formula & space group & case & theory & result \\
\hline
BaPbTi2O6 & Pmm2 & -3% biaxial strain in the (100) plane & DFT (PBE) & longest distance from Ti to its first shell of neighbours 2.020 Å; strain normal to the (100) plane 2.274 % \\
orthorhombic Ti$_2$SeS & Imm2 & - & DFT (PBE) & longest distance from Ti to its first shell of neighbours 2.563 Å \\
orthorhombic TiV$_2$NbO$_8$ & Cmmm & - & r2SCAN meta-GGA & longest distance from Ti to its first shell of neighbours 1.954 Å \\
orthorhombic TiPtSi & Pnma & (001) in-plane biaxial strain of +0.8% & DFT (PBE) & longest distance from Ti to its first shell of neighbours 3.397 Å; strain normal to the (001) plane -0.566 % \\
Pb2HfTiO6 & Pmm2 & +1.5% uniaxial strain along [010] & DFT (PBE) & longest distance from Ti to its first shell of neighbours 2.054 Å; mean transverse strain -0.574 % \\
monoclinic Zr$_2$Ti$_3$N$_5$ & C2/m & (001) in-plane biaxial strain of +1.5% & DFT (PBE) & longest distance from Ti to its first shell of neighbours 2.268 Å; strain normal to the (001) plane -0.880 % \\
monoclinic HfTiO$_4$ & P2/c & +1% [001] uniaxial strain & DFT (PBE) & longest distance from Ti to its first shell of neighbours 2.092 Å; mean transverse strain -0.275 % \\
orthorhombic TiNb$_3$O$_8$ & Immm & - & r2SCAN meta-GGA & longest distance from Ti to its first shell of neighbours 1.993 Å \\
HfZr2TiN4 & Pmm2 & -1.5% biaxial strain in the (001) plane & r2SCAN meta-GGA & longest distance from Ti to its first shell of neighbours 2.218 Å; strain normal to the (001) plane 1.051 % \\
monoclinic NbTi$_3$O$_8$ & C2/m & (001) in-plane biaxial strain of -1% & DFT (PBEsol) & longest distance from Ti to its first shell of neighbours 1.995 Å; strain normal to the (001) plane 1.283 % \\
monoclinic TiSiO$_4$ & P2 & +2.25% [010] uniaxial strain & r2SCAN meta-GGA & longest distance from Ti to its first shell of neighbours 1.821 Å \\
WTi3Si4 & Pm & at 5 GPa & DFT (PBE) & longest distance from Ti to its first shell of neighbours 2.716 Å; change in volume -2.813 % \\
monoclinic ZrTiSn$_2$Te$_8$ & P2/m & (100) in-plane biaxial strain of +1.6% & PBE+D3(BJ) & longest distance from Ti to its first shell of neighbours 2.792 Å; strain normal to the (100) plane -1.108 % \\
monoclinic TiVO$_4$ & Cm & +2% [010] uniaxial strain & DFT (PBE) & longest distance from Ti to its first shell of neighbours 2.148 Å; mean transverse strain -0.550 % \\
monoclinic Ti$_2$PtPdSi$_4$ & Pm & -2% [010] uniaxial strain & r2SCAN meta-GGA & longest distance from Ti to its first shell of neighbours 2.932 Å; mean transverse strain 0.990 % \\
Ti4CoAl7 & Imm2 & -3% biaxial strain in the (001) plane & DFT (PBE) & longest distance from Ti to its first shell of neighbours 3.016 Å; strain normal to the (001) plane 1.969 % \\